DFT (r2SCAN) predicts that monoclinic MnFe4Ir8 in Cm, no. 8 has a density of 17.10 g/cm³, an energy above competing phases of 83 meV/atom, a cohesive energy of 6.19 eV/atom and a states at Fermi level of 0.75 per eV per atom. r²SCAN+rVV10 gives HoCuF4 in Cmmm a density of 6.43 g/cm³ and an energy above competing phases of 213 meV/atom.